First-principles data

zinc-blende Ge$_{0.5}$Si$_{0.5}$ in F-43m, manganese atom occupying a silicon lattice site (MnSi), ordered model, neutral, 3 unpaired electrons by r2SCAN (remark: rough, as its electronic state depends on the k-points) => distance from Mn to Ge (the nearest Ge) 2.43 Å, distance from Mn to Ge (the 2nd to 4th nearest Ge) 2.46 Å